DFT results

AlB6N7 (C2, monoclinic) by HSE06 → computed widest gap near the Fermi level 5.298 eV, computed gap between filled and empty levels 5.298 eV
Ca4Mg2Pd5AuAs8 (Amm2), close pair by TM (remark: doubtful: it includes the strain energy of another functional's geometry) → interaction energy of the pair (negative for attraction) 0.011 eV
Ag2MnGeS4 (I-4), neutral Cu interstitial, 32-atom cell by r2SCAN+rVV10 (remark: doubtful) → net spin moment of the cell 0.333 μB, largest spin moment on one atom 4.234 μB
chalcopyrite CuGaS2 (I-42d, tetragonal), Au_{Ga} defect, x_Au = 12.5% by r2SCAN+D3(BJ) → computed widest gap near the Fermi level 1.138 eV, computed gap between filled and empty levels 0.000 eV [experiment: undoped CuGaS2 (chalcopyrite, I-42d): band gap 2.44 eV]
Ta2Si (I4/mcm, tetragonal), Fe_{Si} defect, site fraction 1/8 by HSE06 → density of states within about 0.4 eV of the Fermi level 0.419 states/eV per atom
La8Ag2Al (C2/m), (110) surface, 9.8 Å film by r2SCAN → work function 2.7 eV
HfZrNb2Sn2 (I4mm, tetragonal), Sb_{Sn} defect (next to 4 Hf, 4 Nb and 1 Zr), site fraction 1/10 by optB88-vdW → density of states within about 0.4 eV of the Fermi level 0.560 states/eV per atom
ZrTiTa2N4 (Pmm2), neutral Ta-on-Ti antisite, 32-atom cell by HSE06 → density of states within about 0.4 eV of the Fermi level 0.270 states/eV per atom
CuBSSe (Cc, monoclinic), Sb_{S} defect, site fraction 1/10 by r2SCAN+rVV10 → net spin moment of the cell 1 μB, largest spin moment on one atom 0.121 μB
Al2NP (110) (Pmc21, orthorhombic), slab thickness = 12.0 Å by HISS → computed smallest direct gap 2.882 eV
Pb6SSe5 (C2/m, monoclinic) by GFN1-xTB (tight binding) → volume 25 Å³ per atom
Ca2Pt3CuAl4 (P-4m2, tetragonal), Ca_{Pt}^0 defect (4-fold site), supercell size: 30 atoms, reference: pure elements by HSE06 (remark: doubtful: it includes the strain energy of another functional's geometry) → defect formation energy 4.1 eV
V2MnCo9 (P4/mmm, tetragonal), Co_{Mn}^0 defect, simulation box of 48 atoms by PBEsol → density of states within about 0.4 eV of the Fermi level 1.262 states/eV per atom, spin polarisation near the Fermi level 13.18 %, net spin moment of the cell 8.818 μB, largest spin moment on one atom 1.814 μB
SrV3O8 (110) (C2/m, monoclinic), slab thickness = 14.0 Å by SOGGA (remark: doubtful: the gap is so narrow that the bands may be crossed or inverted) → computed band gap 0.1 eV
Li3As (P63/mmc), (0001) surface, 7.8 Å film by HSE06 → ionization potential 3.3 eV
rhombohedral Mn5Al8, In_{Al} defect (next to 8 Al and 3 Mn), site fraction 1/16 by HSE06 (remark: doubtful) → substitution energy 0.5 eV
Ti2V2C3 (010) (C2/m, monoclinic), slab thickness = 7.5 Å by PBEsol → mean distance to the nearest neighbour 1.978 Å, distance between the film's outermost nuclei 6.010 Å, shortest distance between two atoms 1.903 Å
Mn2Ni4Zn3 (100) (C2/m, monoclinic), slab thickness = 11.2 Å by PBEsol → computed band gap 0.0 eV
ordered YTe0.5S0.5 (11-20) (P63/mmc, hexagonal), slab thickness = 8.0 Å by r2SCAN → mean distance to the nearest neighbour 2.780 Å, distance between the film's outermost nuclei 6.658 Å, shortest distance between two atoms 2.654 Å
Sn2Pt2SSe7 (Cm, monoclinic), ultrathin sheet, 2 layers thick by HSE06 → computed smallest direct gap 1.731 eV, hole mass (harmonic mean over directions) 0.808 m_e
ordered Zr0.2Ti0.8Se2 (P-3m1, trigonal) by BEEF-vdW → density of states within about 0.4 eV of the Fermi level 0.378 states/eV per atom
LaY3Te4O4 (C2, monoclinic) by SCAN+rVV10 → density of states within about 0.4 eV of the Fermi level 0.186 states/eV per atom
NbNi2 (P63/mmc, hexagonal), V_{Ni}^0 defect (site 1 of 2), nickel-rich, 36 atoms/cell by HSE06 (remark: doubtful: it includes the strain energy of another functional's geometry) → defect formation energy 1.3 eV
Zr3Co2Cu3 (P-62m, hexagonal) by MACE-MPA-0 (machine-learned potential) → shear modulus (Hill average) 49.31 GPa, Young's modulus (Hill average) 131.8 GPa, elastic constant C11 199.8 GPa, elastic constant C12 89.66 GPa, elastic constant C13 111.3 GPa, elastic constant C33 182.1 GPa